We ran PBE on tetragonal NbCrCSi (P4/mmm, tetragonal) and found that its magnetic moment is 0.4 μB per atom.